Relaxed structures from a DFT study of V on Si's site at the Frank partial of vacancy type in Si (Fd-3m)

They can include metastable forms and reference structures, such as a clean host or a free molecule. Learned potentials proposed many of the starting structures, and made any amorphous part.

The defect in the dipole's cell (Si615V, net moment 3 μB), relaxed in r2SCAN:
616
Lattice="21.269 -20.057 -2.2998 19.0102 20.057 1.6686 0 0 15.3992" pbc="T T T"
Si 34.029 -6.047 -0.585
Si 34.033 -3.649 -0.61
Si 29.611 -3.216 -0.552
Si 36.269 -2.79 -0.617
Si 31.854 -7.056 -0.55
Si 22.985 -13.385 -0.361
Si 23.018 -11.033 -0.366
Si 29.709 -10.599 -0.445
Si 25.248 -10.162 -0.394
Si 25.283 -7.804 -0.394
Si 20.738 -7.292 -0.359
Si 27.471 -6.804 -0.429
Si 20.74 -4.984 -0.356
Si 27.505 -4.431 -0.409
Si 16.358 -4.162 -0.352
Si 22.94 -4.205 -0.363
Si 18.634 -1.131 -0.388
Si 18.417 -17.279 -0.337
Si 20.695 -16.525 -0.346
Si 20.727 -14.174 -0.34
Si 16.173 -13.323 -0.298
Si 16.193 -10.959 -0.292
Si 18.476 -10.339 -0.328
Si 18.499 -8.019 -0.338
Si 14.024 -6.873 -0.294
Si 14.049 -4.538 -0.333
Si 22.796 -1.921 -0.312
Si 24.906 -1.093 -0.257
Si 11.758 -9.709 -0.192
Si 11.734 -7.321 -0.163
Si 24.913 1.176 -0.187
Si 7.358 -6.048 -0.081
Si 7.394 -3.63 -0.041
Si 9.666 -2.883 -0.046
Si 2.814 -0.377 0.045
Si 27.191 1.361 0.043
Si 7.318 0.44 0.134
Si 9.558 -0.345 0.247
Si 30.758 0.335 1.143
Si 32.982 -0.44 1.227
Si 32.916 -2.878 1.328
Si 13.202 -1.361 1.268
Si 39.691 -0.378 1.307
Si 37.441 0.393 1.285
Si 30.726 -6.35 1.394
Si 30.753 -3.934 1.365
Si 15.482 -1.138 1.418
Si 30.605 2.895 1.388
Si 32.87 3.651 1.376
Si 32.909 6.073 1.414
Si 26.361 -13.258 1.538
Si 26.389 -10.882 1.526
Si 28.572 -9.886 1.488
Si 28.609 -7.498 1.484
Si 24.121 -7.135 1.538
Si 26.313 -3.854 1.532
Si 15.488 1.128 1.497
Si 28.544 7.371 1.504
Si 28.518 9.755 1.528
Si 21.847 -17.286 1.578
Si 24.109 -16.489 1.57
Si 17.308 -14.126 1.619
Si 24.131 -14.126 1.562
Si 19.585 -13.423 1.592
Si 19.616 -11.084 1.592
Si 21.871 -10.315 1.565
Si 15.105 -10.093 1.641
Si 21.895 -7.982 1.562
Si 15.108 -7.747 1.626
Si 17.398 -7.239 1.59
Si 17.426 -4.941 1.577
Si 24.126 -4.807 1.553
Si 19.645 -4.222 1.57
Si 12.976 -3.647 1.591
Si 19.633 -1.916 1.552
Si 21.777 -1.144 1.607
Si 17.606 1.946 1.556
Si 26.244 4.577 1.645
Si 26.259 6.913 1.615
Si 21.782 8.044 1.645
Si 21.795 10.363 1.646
Si 24.074 10.994 1.618
Si 24.091 13.354 1.627
Si 12.832 -10.644 1.715
Si 26.093 -1.56 1.686
Si 21.744 1.157 1.65
Si 23.886 1.92 1.722
Si 17.365 4.22 1.668
Si 23.943 4.193 1.65
Si 12.78 4.414 1.735
Si 19.559 5.002 1.657
Si 19.547 7.31 1.668
Si 14.991 7.802 1.712
Si 15.02 10.163 1.716
Si 17.246 11.042 1.685
Si 17.275 13.395 1.685
Si 19.53 14.19 1.663
Si 19.558 16.54 1.672
Si 21.832 17.297 1.663
Si 8.415 -6.988 1.828
Si 10.661 -6.364 1.788
Si 10.67 -3.944 1.835
Si 12.802 6.792 1.753
Si 10.56 10.595 1.77
Si 3.973 -3.544 1.913
Si 6.247 -2.799 1.902
Si 3.988 2.802 1.946
Si 10.696 3.144 1.932
Si 6.226 3.66 1.937
Si 6.234 6.054 1.911
Si 8.415 7.053 1.879
Si 6.196 -0.386 2.032
Si 27.706 0.141 2.047
Si 3.954 0.409 1.983
Si 10.589 0.679 2.23
Si 29.72 -0.685 2.995
Si 12.645 -0.106 3.137
Si 36.28 -2.792 3.238
Si 36.32 -0.397 3.209
Si 34.089 0.399 3.167
Si 31.866 -7.073 3.313
Si 34.037 -6.056 3.271
Si 34.05 -3.66 3.252
Si 29.592 -3.154 3.26
Si 34.019 2.815 3.282
Si 36.287 3.567 3.268
Si 29.612 3.974 3.349
Si 29.711 -10.604 3.406
Si 27.474 -6.797 3.418
Si 27.507 -4.419 3.433
Si 16.471 -1.899 3.368
Si 14.285 1.585 3.43
Si 29.617 6.397 3.396
Si 31.859 7.024 3.355
Si 18.424 -17.279 3.521
Si 20.699 -16.525 3.509
Si 20.729 -14.174 3.514
Si 22.986 -13.385 3.492
Si 23.019 -11.033 3.486
Si 18.473 -10.342 3.522
Si 25.249 -10.161 3.457
Si 18.494 -8.023 3.513
Si 25.284 -7.802 3.456
Si 20.734 -7.297 3.491
Si 20.731 -4.99 3.494
Si 14.042 -4.543 3.518
Si 16.348 -4.168 3.501
Si 22.93 -4.212 3.484
Si 22.766 -1.931 3.543
Si 18.613 -1.134 3.466
Si 18.566 1.166 3.51
Si 25.168 7.788 3.537
Si 25.167 10.131 3.531
Si 27.442 10.682 3.468
Si 16.173 -13.324 3.552
Si 16.191 -10.961 3.558
Si 14.019 -6.878 3.557
Si 24.873 -1.107 3.599
Si 20.705 1.939 3.561
Si 27.308 3.685 3.576
Si 13.983 3.861 3.634
Si 20.65 4.244 3.579
Si 16.168 4.811 3.605
Si 22.863 4.971 3.569
Si 16.161 7.14 3.627
Si 22.882 7.269 3.567
Si 18.384 7.993 3.599
Si 18.399 10.327 3.604
Si 13.878 10.884 3.646
Si 20.65 11.103 3.577
Si 13.903 13.262 3.637
Si 20.677 13.442 3.583
Si 16.129 14.136 3.613
Si 22.954 14.151 3.559
Si 16.148 16.5 3.608
Si 18.406 17.302 3.599
Si 11.756 -9.712 3.658
Si 11.73 -7.324 3.688
Si 24.85 1.159 3.687
Si 11.665 7.488 3.691
Si 11.7 9.878 3.689
Si 7.358 -6.047 3.769
Si 7.394 -3.63 3.81
Si 9.667 -2.884 3.804
Si 9.557 6.32 3.801
Si 2.811 -0.377 3.896
Si 0.559 0.394 3.875
Si 27.121 1.394 3.901
Si 7.365 2.876 3.864
Si 9.549 3.89 3.851
Si 7.319 0.44 3.981
Si 9.559 -0.347 4.093
Si 30.728 0.354 4.962
Si 13.204 -1.36 5.122
Si 32.96 -0.433 5.059
Si 30.719 -6.327 5.23
Si 30.734 -3.897 5.189
Si 32.909 -2.871 5.17
Si 39.693 -0.379 5.166
Si 37.443 0.393 5.15
Si 30.604 2.9 5.234
Si 32.872 3.65 5.224
Si 28.573 -9.885 5.335
Si 28.612 -7.497 5.327
Si 15.484 -1.138 5.28
Si 32.909 6.071 5.263
Si 28.545 7.355 5.343
Si 21.851 -17.286 5.431
Si 24.111 -16.489 5.422
Si 24.133 -14.126 5.413
Si 19.579 -13.426 5.444
Si 26.363 -13.257 5.388
Si 19.612 -11.087 5.443
Si 26.391 -10.881 5.376
Si 21.867 -10.318 5.416
Si 21.891 -7.985 5.413
Si 17.393 -7.243 5.441
Si 24.118 -7.139 5.387
Si 17.421 -4.945 5.429
Si 24.121 -4.811 5.399
Si 19.639 -4.226 5.422
Si 26.308 -3.859 5.378
Si 12.975 -3.648 5.442
Si 19.616 -1.92 5.405
Si 15.477 1.127 5.377
Si 28.518 9.744 5.373
Si 17.299 -14.131 5.472
Si 15.1 -10.098 5.491
Si 15.104 -7.752 5.476
Si 26.067 -1.568 5.534
Si 21.756 -1.146 5.462
Si 21.694 1.155 5.504
Si 17.591 1.946 5.455
Si 17.36 4.222 5.521
Si 23.932 4.2 5.493
Si 26.233 4.594 5.484
Si 19.553 5.004 5.506
Si 26.252 6.924 5.456
Si 19.544 7.312 5.52
Si 21.779 8.047 5.495
Si 21.794 10.365 5.496
Si 17.246 11.041 5.535
Si 24.073 10.994 5.46
Si 17.274 13.395 5.535
Si 24.091 13.354 5.474
Si 19.529 14.19 5.513
Si 19.557 16.54 5.522
Si 21.831 17.296 5.514
Si 12.827 -10.65 5.565
Si 10.66 -6.367 5.639
Si 23.825 1.93 5.572
Si 12.78 4.413 5.586
Si 12.801 6.793 5.603
Si 14.991 7.801 5.561
Si 15.019 10.163 5.565
Si 10.566 10.584 5.627
Si 8.414 -6.993 5.677
Si 10.669 -3.946 5.687
Si 8.415 7.05 5.729
Si 3.974 -3.546 5.762
Si 6.247 -2.798 5.751
Si 3.955 0.409 5.832
Si 3.987 2.802 5.795
Si 10.696 3.143 5.783
Si 6.226 3.66 5.786
Si 6.234 6.054 5.761
Si 6.197 -0.385 5.88
Si 27.681 0.129 5.869
Si 10.579 0.678 6.077
Si 29.695 -0.68 6.815
Si 12.628 -0.112 6.989
Si 34.044 0.394 7.023
Si 34.03 -6.049 7.12
Si 34.035 -3.654 7.102
Si 29.583 -3.144 7.101
Si 36.27 -2.791 7.089
Si 36.291 -0.397 7.062
Si 34.005 2.808 7.135
Si 36.278 3.562 7.121
Si 31.85 -7.047 7.161
Si 16.482 -1.897 7.228
Si 29.596 3.967 7.198
Si 29.609 6.389 7.245
Si 31.852 7.017 7.203
Si 22.986 -13.385 7.341
Si 23.019 -11.032 7.336
Si 29.71 -10.598 7.256
Si 25.249 -10.161 7.306
Si 25.284 -7.801 7.304
Si 20.729 -7.3 7.342
Si 27.477 -6.803 7.262
Si 20.73 -4.993 7.344
Si 27.512 -4.428 7.27
Si 22.929 -4.214 7.332
Si 18.628 -1.133 7.333
Si 14.255 1.584 7.291
Si 27.44 10.673 7.315
Si 18.419 -17.28 7.37
Si 20.697 -16.525 7.359
Si 20.728 -14.175 7.363
Si 16.156 -13.334 7.405
Si 16.182 -10.971 7.409
Si 18.466 -10.347 7.373
Si 18.489 -8.028 7.364
Si 14.018 -6.881 7.407
Si 14.044 -4.544 7.37
Si 16.352 -4.167 7.355
Si 22.75 -1.935 7.394
Si 24.847 -1.099 7.441
Si 18.611 1.167 7.392
Si 27.287 3.706 7.41
Si 20.641 4.241 7.427
Si 22.844 4.971 7.411
Si 22.876 7.269 7.417
Si 25.156 7.799 7.377
Si 25.162 10.138 7.377
Si 20.651 11.104 7.428
Si 20.677 13.443 7.433
Si 22.955 14.149 7.408
Si 11.75 -9.721 7.508
Si 11.728 -7.329 7.539
Si 24.792 1.171 7.522
Si 20.765 1.937 7.466
Si 13.982 3.865 7.487
Si 16.169 4.817 7.46
Si 16.159 7.144 7.479
Si 11.666 7.486 7.544
Si 18.384 7.995 7.452
Si 11.701 9.876 7.547
Si 18.399 10.328 7.455
Si 13.879 10.881 7.499
Si 13.905 13.259 7.494
Si 16.131 14.135 7.467
Si 16.151 16.499 7.464
Si 18.408 17.301 7.453
Si 7.357 -6.049 7.617
Si 7.394 -3.631 7.658
Si 9.665 -2.884 7.653
Si 2.816 -0.378 7.747
Si 0.565 0.393 7.727
Si 27.056 1.423 7.683
Si 7.364 2.876 7.714
Si 9.549 3.89 7.701
Si 9.558 6.32 7.653
Si 7.316 0.44 7.832
Si 9.555 -0.347 7.944
Si 30.646 0.331 8.827
Si 32.908 -0.439 8.922
Si 32.894 -2.872 9.026
Si 13.197 -1.363 8.971
Si 39.69 -0.378 9.011
Si 37.437 0.392 8.994
Si 30.705 -6.306 9.089
Si 30.705 -3.865 9.056
Si 15.476 -1.137 9.127
Si 30.571 2.865 9.08
Si 32.848 3.636 9.074
Si 32.886 6.053 9.113
Si 26.363 -13.257 9.238
Si 26.391 -10.88 9.226
Si 28.572 -9.881 9.186
Si 28.606 -7.491 9.181
Si 24.118 -7.138 9.237
Si 24.126 -4.81 9.246
Si 26.317 -3.886 9.216
Si 15.467 1.128 9.222
Si 28.526 7.347 9.188
Si 28.513 9.74 9.226
Si 21.851 -17.287 9.28
Si 24.112 -16.489 9.271
Si 17.299 -14.13 9.319
Si 24.133 -14.126 9.262
Si 19.579 -13.425 9.292
Si 19.613 -11.086 9.292
Si 21.867 -10.316 9.265
Si 15.076 -10.124 9.341
Si 21.893 -7.982 9.261
Si 15.093 -7.769 9.327
Si 17.388 -7.25 9.292
Si 17.426 -4.948 9.281
Si 19.649 -4.221 9.276
Si 12.973 -3.65 9.292
Si 19.646 -1.913 9.269
Si 26.072 -1.602 9.342
Si 21.794 -1.137 9.336
Si 17.58 1.948 9.301
Si 23.912 4.19 9.325
Si 26.192 4.63 9.304
Si 26.233 6.951 9.299
Si 21.78 8.047 9.349
Si 21.794 10.365 9.347
Si 24.074 10.992 9.314
Si 24.091 13.352 9.325
Si 12.793 -10.69 9.415
Si 21.826 1.164 9.405
Si 17.366 4.225 9.375
Si 12.779 4.414 9.437
Si 19.563 5.006 9.364
Si 19.546 7.313 9.372
Si 14.991 7.803 9.413
Si 15.02 10.164 9.418
Si 17.248 11.042 9.387
Si 17.276 13.395 9.387
Si 19.531 14.189 9.365
Si 19.559 16.54 9.374
Si 21.833 17.295 9.364
Si 8.413 -6.991 9.526
Si 10.659 -6.366 9.488
Si 10.668 -3.946 9.536
Si 24.001 1.918 9.53
Si 12.802 6.792 9.455
Si 10.559 10.601 9.476
Si 3.975 -3.546 9.613
Si 6.248 -2.799 9.601
Si 3.99 2.802 9.646
Si 10.695 3.143 9.633
Si 6.227 3.661 9.636
Si 6.236 6.055 9.611
Si 8.415 7.054 9.579
Si 6.197 -0.386 9.731
Si 27.511 0.206 9.691
Si 3.957 0.409 9.683
Si 10.578 0.678 9.927
Si 29.551 -0.65 10.699
Si 12.627 -0.113 10.839
Si 36.268 -2.791 10.937
Si 36.289 -0.397 10.905
Si 34.044 0.397 10.856
Si 31.853 -7.055 11.002
Si 34.028 -6.046 10.971
Si 34.031 -3.649 10.954
Si 29.525 -3.13 10.978
Si 33.998 2.808 10.977
Si 36.273 3.563 10.97
Si 29.482 3.858 11.036
Si 29.709 -10.599 11.104
Si 27.466 -6.807 11.118
Si 27.482 -4.435 11.14
Si 16.475 -1.898 11.071
Si 14.254 1.584 11.141
Si 29.512 6.33 11.105
Si 31.789 6.951 11.055
Si 18.42 -17.28 11.216
Si 20.697 -16.525 11.206
Si 20.728 -14.176 11.211
Si 22.986 -13.386 11.19
Si 16.156 -13.332 11.249
Si 23.018 -11.035 11.185
Si 18.474 -10.334 11.22
Si 25.247 -10.165 11.156
Si 18.508 -8.009 11.211
Si 25.279 -7.807 11.155
Si 20.753 -7.266 11.19
Si 20.777 -4.947 11.192
Si 14.044 -4.545 11.218
Si 16.351 -4.167 11.202
Si 22.987 -4.14 11.185
Si 18.619 -1.133 11.175
Si 18.604 1.167 11.226
Si 25.162 7.795 11.245
Si 25.164 10.135 11.234
Si 27.439 10.678 11.165
Si 16.187 -10.964 11.257
Si 14.018 -6.881 11.256
Si 22.895 -1.833 11.251
Si 25.023 -0.941 11.304
Si 25.527 1.357 11.273
Si 20.756 1.936 11.289
Si 27.034 3.635 11.259
Si 13.982 3.865 11.337
Si 20.664 4.242 11.282
Si 16.169 4.817 11.31
Si 22.877 4.97 11.272
Si 16.16 7.144 11.329
Si 22.88 7.268 11.27
Si 18.384 7.996 11.302
Si 18.4 10.328 11.306
Si 13.877 10.886 11.348
Si 20.652 11.103 11.279
Si 13.901 13.264 11.342
Si 20.679 13.442 11.284
Si 16.129 14.137 11.315
Si 22.956 14.148 11.26
Si 16.147 16.5 11.312
Si 18.406 17.301 11.301
Si 11.752 -9.719 11.357
Si 11.729 -7.327 11.387
Si 11.665 7.489 11.391
Si 11.699 9.879 11.39
Si 7.358 -6.048 11.468
Si 7.394 -3.631 11.509
Si 9.665 -2.884 11.503
Si 9.557 6.321 11.502
Si 2.815 -0.378 11.596
Si 0.564 0.393 11.573
V 28.302 1.496 11.632
Si 7.365 2.876 11.564
Si 9.548 3.891 11.551
Si 7.317 0.44 11.682
Si 9.555 -0.347 11.794
Si 32.897 -0.404 12.749
Si 30.6 0.313 12.738
Si 13.197 -1.364 12.82
Si 37.439 0.392 12.836
Si 30.71 -6.323 12.924
Si 30.714 -3.891 12.886
Si 32.883 -2.851 12.869
Si 39.69 -0.378 12.858
Si 32.828 3.625 12.912
Si 28.571 -9.883 13.035
Si 28.605 -7.494 13.031
Si 15.476 -1.138 12.974
Si 30.52 2.904 12.979
Si 32.882 6.05 12.962
Si 21.85 -17.286 13.128
Si 24.111 -16.489 13.12
Si 24.133 -14.126 13.112
Si 19.579 -13.425 13.138
Si 26.363 -13.257 13.088
Si 19.613 -11.084 13.139
Si 26.39 -10.882 13.075
Si 21.868 -10.314 13.112
Si 21.896 -7.98 13.111
Si 17.404 -7.233 13.139
Si 24.121 -7.135 13.087
Si 17.439 -4.934 13.124
Si 24.131 -4.806 13.105
Si 19.662 -4.211 13.117
Si 26.308 -3.852 13.089
Si 12.974 -3.651 13.141
Si 19.658 -1.904 13.097
Si 15.469 1.126 13.068
Si 21.923 1.168 13.146
Si 17.582 1.947 13.139
Si 24.132 1.909 13.146
Si 28.528 7.356 13.059
Si 28.514 9.746 13.071
Si 17.298 -14.129 13.165
Si 15.106 -10.09 13.19
Si 15.113 -7.744 13.174
Si 26.148 -1.554 13.243
Si 21.807 -1.131 13.153
Si 17.369 4.224 13.221
Si 23.933 4.183 13.206
Si 26.215 4.617 13.231
Si 19.566 5.006 13.209
Si 26.243 6.941 13.175
Si 19.547 7.313 13.221
Si 21.782 8.046 13.2
Si 21.796 10.364 13.198
Si 17.247 11.043 13.236
Si 24.075 10.992 13.168
Si 17.275 13.395 13.235
Si 24.091 13.352 13.177
Si 19.53 14.19 13.214
Si 19.558 16.54 13.222
Si 21.833 17.296 13.213
Si 12.833 -10.643 13.264
Si 10.66 -6.366 13.337
Si 12.778 4.416 13.286
Si 12.801 6.794 13.303
Si 14.99 7.804 13.262
Si 15.019 10.165 13.266
Si 10.56 10.596 13.32
Si 8.414 -6.992 13.376
Si 10.668 -3.947 13.385
Si 8.415 7.054 13.428
Si 3.974 -3.545 13.462
Si 6.248 -2.799 13.451
Si 3.957 0.409 13.532
Si 3.989 2.802 13.495
Si 10.695 3.144 13.482
Si 6.227 3.661 13.486
Si 6.235 6.055 13.46
Si 6.198 -0.386 13.582
Si 27.83 0.066 13.617
Si 10.577 0.679 13.776
Si 29.745 -0.799 14.654
Si 36.295 -0.396 14.746
Si 12.626 -0.113 14.686
Si 34.05 0.394 14.701
Si 33.992 2.807 14.826
Si 36.27 3.564 14.811
Si 16.487 -1.893 14.914
Si 29.595 4.008 14.928
Si 31.857 7.024 14.906
Si 18.657 1.17 15.034
Si 14.252 1.584 14.984
Si 29.611 6.417 14.961
Si 27.441 10.677 15.016
Si 20.825 1.936 15.065
Si 27.304 3.667 15.129
Si 20.657 4.237 15.129
Si 22.862 4.961 15.128
Si 22.885 7.261 15.118
Si 25.164 7.794 15.105
Si 25.165 10.135 15.088
Si 20.651 11.104 15.128
Si 20.678 13.443 15.133
Si 22.955 14.149 15.109
Si 18.406 17.301 15.149
Si 13.982 3.865 15.184
Si 16.17 4.817 15.155
Si 16.159 7.145 15.177
Si 11.665 7.489 15.241
Si 18.384 7.996 15.15
Si 11.699 9.879 15.239
Si 18.399 10.329 15.155
Si 13.877 10.883 15.197
Si 13.902 13.261 15.189
Si 16.129 14.136 15.164
Si 16.148 16.5 15.159
Si 0.563 0.394 15.421
Si 7.365 2.876 15.414
Si 9.548 3.891 15.401
Si 9.557 6.321 15.351
